{"formula": "Pt2Re2S7Se", "sg": "P3m1", "xc": "PBE+D3(BJ)", "D_calc [g/cm3]": 8.253, "average distance from each atom to its closest neighbor [Å]": 2.421, "unit cell dimension a [Å]": 3.310, "unit-cell edge length c [Å]": 22.61, "mean bond length between the Pt site and its 6 nearest neighbours [Å]": 2.431}
{"formula": "TiSi3O8", "sg": "Fmm2", "xc": "r2SCAN", "D_calc [g/cm3]": 1.874, "average distance from each atom to its closest neighbor [Å]": 1.625, "unit cell dimension a [Å]": 5.376, "lattice parameter b [Å]": 12.79, "unit-cell edge length c [Å]": 13.41, "mean bond length between the Ti site and its 4 nearest neighbours [Å]": 1.797}